Simulation summary

interstitial O in amorphous In-Zn-O with an In/Zn atomic ratio of 2/1, at a site where it rests at charge 0 as a peroxide ion, with O bonded to In at 2.22 Å, In at 2.25 Å, and O bonded to In at 2.22 Å, In at 2.31 Å, Zn at 2.40 Å
functional: HSE06 (relaxed in HSE06)
remark: a learned potential made the glass; not checked against measurements, and a related check on crystals missed; the RPA puts such levels lower in energy; one site in one model
charge-state transition level (0/2−) under the CBM: 0.62 eV

O-vacancy defect in a-In-Ga-Zn-O of metal composition In:Ga:Zn = 1:1:2 (atomic), 162-atom sample no. 4
functional: HSE06
remark: a learned potential made the glass; not checked against measurements; the RPA puts such levels lower in energy
defect level +2/0 below E_C (positive = below the CBM), with each charge state at its minimum-energy site: 0.12 eV